Simulation summary

1. Ho3Cr3GeSi5 in Imm2: GGA-PBE cell volume per atom 16.8 A^3/atom